Crystal & Case & Method & Remark & Result \\
\hline
Mo(110) (clean surface) & F atom (in F5W; bonded to W, and to Mo of the surface; one of 4 alike) of the adsorbed product of the step WF6 → WF5* + F*, surface concentration Γ = 0.89 nm⁻² & r2SCAN ΔSCF on r2SCAN+rVV10 geometries & not checked against measurements; the product may have lower forms & core-level F 1s binding-energy shift (relative to F bonded to W in gaseous WF6, after adding the adsorbate-free surface's work function) -4.09 eV; initial-state part of the F 1s shift (relative to F bonded to W in gaseous WF6, after adding the adsorbate-free surface's work function) -1.11 eV; final-state (screening) part of the F 1s shift (relative to F bonded to W in gaseous WF6, after adding the adsorbate-free surface's work function) -2.98 eV \\
monoclinic HfO$_2$($\bar{1}$11) hydroxylated to 2.3 bridged and 2.3 terminal OH groups/nm² & F atom (bonded to Hf of the surface) of reacted ClF3 (split into ClF2 (on Hf) and F (on Hf)), surface concentration Γ = 0.76 nm⁻² & HSE06 ΔSCF on r2SCAN+rVV10 geometries & not checked against measurements; other products may be lower & core-level F 1s binding-energy shift (relative to F bonded to Cl in gaseous ClF3, the mean over its unlike such atoms) -4.34 eV \\